Q: What does r2SCAN+U give for LuNiO₂ (P2₁/m)?
A: The V/N is 14.3 Å³/atom.

Task: estimate the r²SCAN result for ScTiCoPd₅ (P4/mmm).
Answer: V/N 14.8 Å³/atom

Task: estimate the r²SCAN result for Ni₂PdCu₂ (I4/mmm).
Answer: V/N 11.8 Å³/atom

Q: What does r2SCAN+rVV10 give for ZnCO3·5H2O (P-1)?
A: The V/N is 7.5 Å³/atom.

Q: What does r²SCAN give for Sc2TiAl (Cmcm)?
A: The V/N is 20.0 Å³/atom.

Task: estimate the r²SCAN result for AgNbO₄ (P2₁/m).
Answer: V/N 12.6 Å³/atom

Q: What does r²SCAN give for Ti₃W₂B₄C₃ (P6̄m2)?
A: The V/N is 9.4 Å³/atom.

Q: What does r²SCAN give for RbNaRuO₄ (P6̄c2)?
A: The V/N is 15.2 Å³/atom.